Calculated properties

DD-RSH-CAM run on 3C-SiC, Sr-for-Si substitution finished: nearest-neighbor Sr-C distance (charge state -1) = 2.27 Å, Δr(Sr) from the lattice site, q = -1 = 0.22 Å, nearest-neighbor Sr-C distance (charge state -2) = 2.30 Å, Δr(Sr) from the lattice site, q = -2 = 0.02 Å